DFT results

| formula | space group | system | theory | remark | result |
|---|---|---|---|---|---|
| ordered In1.5Al0.5O3 | R3, No. 146 | [11-20], [0001] shear strain component = +1.5% | PBE | - | energy relative to the unstrained cell 0.554 meV/atom; shear stress 0.987 GPa |
| delafossite CuTaN2 | R-3m | -3% uniaxial strain along [1-100] | PET-OMAD-S (machine-learned potential) | - | energy relative to the unstrained cell 9.151 meV/atom; uniaxial stress, positive in tension -8.352 GPa |
| ordered AlP0.5As0.5 | P3m1, No. 156 | +1.5% strain applied along the [11-20] axis | GFN1-xTB (tight binding) | - | energy relative to the unstrained cell 1.302 meV/atom; uniaxial stress, positive in tension 1.273 GPa |
| ordered PbS0.25Se0.75 | P4/mmm, No. 123 | -4.5% strain applied along the [001] axis | r2SCAN | doubtful | energy relative to the unstrained cell 29.03 meV/atom |
| Y4Bi3Sb | Pm-3m | +4.5% shear strain between [110] and [001] | r2SCAN | doubtful | energy relative to the unstrained cell 3.727 meV/atom |
| Pb2SnS2Te | Immm | -3% biaxial strain in the (001) plane | LDA | - | energy relative to the unstrained cell 17.00 meV/atom; mean in-plane stress, positive in tension -3.534 GPa |
| Ba3ZrSn2O9 | Cmmm | -0.75% biaxial strain in the (001) plane | rigid-ion Morse (force field) | - | energy relative to the unstrained cell 1.731 meV/atom; mean in-plane stress, positive in tension -2.631 GPa |
| GaInPSb | R3m, No. 160 | -1.5% biaxial strain parallel to (0001) | r²SCAN+D3(BJ)-ATM | - | energy relative to the unstrained cell 5.031 meV/atom; mean in-plane stress, positive in tension -2.011 GPa |
| AlLaO3 | Imma, No. 74 | +3.6% biaxial strain parallel to (001) | r2SCAN | - | energy relative to the unstrained cell 35.51 meV/atom; mean in-plane stress, positive in tension 13.80 GPa |
| C | - | nanosheet, +1% in-plane uniaxial strain perpendicular to the shortest lattice vector | PBE | - | energy relative to the unstrained cell 2.715 meV/atom; uniaxial stress, positive in tension 3.350 N/m |
| Ge2Sc2Te5 | P-3m1, No. 164 | -1.5% biaxial strain parallel to (0001) | rev-vdW-DF2 | - | energy relative to the unstrained cell 3.609 meV/atom; mean in-plane stress, positive in tension -1.308 GPa |
| BiN2OSb | Cc, No. 9 | [010], [001] shear strain component = +3.6% | LDA | - | energy relative to the unstrained cell 1.757 meV/atom; shear stress 0.959 GPa |
| ordered W0.5Mo0.5Se2 | Pmma, No. 51 | +1% biaxial strain parallel to (001) | PBE+D3(BJ) | - | energy relative to the unstrained cell 1.604 meV/atom; mean in-plane stress, positive in tension 1.261 GPa |
| Ge2N4Si | P21/m, No. 11 | -0.8% biaxial strain parallel to (010) | PBE | doubtful | energy relative to the unstrained cell 2.454 meV/atom |
| Al2CTe | R3m, No. 160 | [1-100], [0001] shear strain component = +4.5% | r2SCAN | - | energy relative to the unstrained cell 3.220 meV/atom; shear stress 1.155 GPa |
| Br2CdP2Y2 | R3m, No. 160 | under biaxial strain of +1.5% in the (0001) plane, other dimensions fixed | PBE | - | energy relative to the unstrained cell 3.658 meV/atom; mean in-plane stress, positive in tension 1.367 GPa |
| Li6SiWTe8 | P-42m | +1.6% biaxial strain in the (001) plane, other dimensions held | PBE | - | energy relative to the unstrained cell 1.004 meV/atom; mean in-plane stress, positive in tension 0.270 GPa |
| Cd2Hg3Se2Te3 | Imm2 | -1.5% biaxial strain in the (001) plane | PBE | - | energy relative to the unstrained cell 1.913 meV/atom; mean in-plane stress, positive in tension -0.594 GPa |
| anatase O2Ti | I41/amd, No. 141 | under uniaxial strain of -2.25% in the [001] direction, other dimensions fixed | GFN1-xTB (tight binding) | - | energy relative to the unstrained cell 2.008 meV/atom; uniaxial stress, positive in tension -2.874 GPa |
| CdPbSe2 | R-3m, No. 166 | +3% biaxial strain parallel to (0001) | SevenNet-0 (machine-learned potential) | - | energy relative to the unstrained cell 10.34 meV/atom; mean in-plane stress, positive in tension 1.978 GPa |
| CGe3Si4 | P-43m, No. 215 | under biaxial strain of +3% in the (111) plane, other dimensions fixed | PET-OMat-S (machine-learned potential) | - | energy relative to the unstrained cell 22.03 meV/atom; mean in-plane stress, positive in tension 5.989 GPa |
| ordered Ge0.3Si0.7 | Imm2, No. 44 | +0.8% biaxial strain parallel to (001) | Tersoff (force field) | - | energy relative to the unstrained cell 1.202 meV/atom; mean in-plane stress, positive in tension 1.153 GPa |
| CoFeMn | P3m1, No. 156 | +0.8% strain applied along the [11-20] axis | MEAM (force field) | - | energy relative to the unstrained cell 0.371 meV/atom; uniaxial stress, positive in tension 1.247 GPa |
| Co3Fe5 | C2/m, No. 12 | -2.4% biaxial strain parallel to (001) | PBEsol | doubtful | energy relative to the unstrained cell 17.44 meV/atom |